SnZnCa (P6_3/mmc) was studied in r2SCAN, where its abs(CQ) for Zn equals 28.1 MHz, its highest nuclear quadrupole resonance frequency of zinc equals 8.44 MHz, its Vzz(Sn) equals -3.69 ×10²¹ V/m² and its EFG asymmetry parameter η at the Sn site equals 0.00. ZrTh2Ca3P6 (C2/m) was studied in r2SCAN, where its abs(CQ) for Zr equals 1.74 MHz and its highest nuclear quadrupole resonance frequency of zirconium equals 0.467 MHz. Sn4Ir3MgLa2 (P-4m2) was studied in r2SCAN, where its abs(CQ) for Mg equals 0.958 MHz and its highest nuclear quadrupole resonance frequency of magnesium equals 0.287 MHz. Within r2SCAN, BiTaP4O14 (P2_1/c) is found to have an abs(CQ) for Ta of 1342 MHz and a highest nuclear quadrupole resonance frequency of tantalum of 287 MHz. GaIn2Pd4Ca (R-3m) was studied in r2SCAN, where its abs(CQ) for In equals 193 MHz, its highest nuclear quadrupole resonance frequency of indium equals 32.1 MHz, its Vzz(Ga) equals -5.51 ×10²¹ V/m², its EFG asymmetry parameter η at the Ga site equals 0.00, its abs(CQ) for Ga equals 22.8 MHz and its highest nuclear quadrupole resonance frequency of gallium equals 11.4 MHz. AlZn2Sr (Cmcm) was studied in r2SCAN, where its abs(CQ) for Zn equals 11.5 MHz, its highest nuclear quadrupole resonance frequency of zinc equals 3.06 MHz, its Vzz(Al) equals -0.68 ×10²¹ V/m², its EFG asymmetry parameter η at the Al site equals 0.70, its abs(CQ) for Al equals 2.42 MHz and its highest nuclear quadrupole resonance frequency of aluminum equals 0.674 MHz. Within r2SCAN, AlPt5Sc (P4/mmm) is found to have an abs(CQ) for Al of 0.179 MHz and a highest nuclear quadrupole resonance frequency of aluminum of 0.054 MHz. Within r2SCAN, GaCo3Ta2 (P6_3/mmc) is found to have an abs(CQ) for Co of 25.2 MHz, a highest nuclear quadrupole resonance frequency of cobalt of 5.40 MHz, a Vzz(Ga) of -0.29 ×10²¹ V/m², an EFG asymmetry parameter η at the Ga site of 0.00, an abs(CQ) for Ga of 1.22 MHz and a highest nuclear quadrupole resonance frequency of gallium of 0.608 MHz. Within r2SCAN, Ga2Zn2Mg2La (R-3m) is found to have an abs(CQ) for Mg of 1.34 MHz, a highest nuclear quadrupole resonance frequency of magnesium of 0.401 MHz, a Vzz(Zn) of 6.73 ×10²¹ V/m², an EFG asymmetry parameter η at the Zn site of 0.00, an abs(CQ) for Zn of 19.8 MHz and a highest nuclear quadrupole resonance frequency of zinc of 5.95 MHz. ScOBr (Pmmn) was studied in r²SCAN+rVV10, where its abs(CQ) for O equals 0.157 MHz, its highest nuclear quadrupole resonance frequency of oxygen equals 0.042 MHz, its Vzz(Br) equals -7.45 ×10²¹ V/m², its EFG asymmetry parameter η at the Br site equals 0.06, its abs(CQ) for Br equals 55.6 MHz and its highest nuclear quadrupole resonance frequency of bromine equals 27.8 MHz. Within r²SCAN+rVV10, CaLa2P2 (P4/mbm) is found to have an abs(CQ) for La of 62.7 MHz, a highest nuclear quadrupole resonance frequency of lanthanum of 13.4 MHz, a Vzz(P) of -0.79 ×10²¹ V/m² and an EFG asymmetry parameter η at the P site of 0.08. Within r²SCAN+rVV10, C10H13BrO4S (P-1) is found to have an abs(CQ) for Br of 579 MHz and a highest nuclear quadrupole resonance frequency of bromine of 289 MHz. Within r2SCAN, ZnCeAsN (R-3m) is found to have an abs(CQ) for As of 18.9 MHz, a highest nuclear quadrupole resonance frequency of arsenic of 9.45 MHz, a Vzz(N) of -0.68 ×10²¹ V/m², an EFG asymmetry parameter η at the N site of 0.00, an abs(CQ) for N of 0.338 MHz and a highest nuclear quadrupole resonance frequency of nitrogen of 0.253 MHz. Within r2SCAN, Cu3Rh2Y (P6/mmm) is found to have an abs(CQ) for Cu of 23.8 MHz and a highest nuclear quadrupole resonance frequency of copper of 12.0 MHz. CuLaGeF (P4/nmm) was studied in r2SCAN, where its abs(CQ) for Cu equals 1.50 MHz, its highest nuclear quadrupole resonance frequency of copper equals 0.752 MHz, its Vzz(Ge) equals 4.10 ×10²¹ V/m², its EFG asymmetry parameter η at the Ge site equals 0.00, its abs(CQ) for Ge equals 19.4 MHz and its highest nuclear quadrupole resonance frequency of germanium equals 3.24 MHz. Within r2SCAN, Pd3TiSc2 (Cmmm) is found to have an abs(CQ) for Ti of 9.52 MHz and a highest nuclear quadrupole resonance frequency of titanium of 2.03 MHz.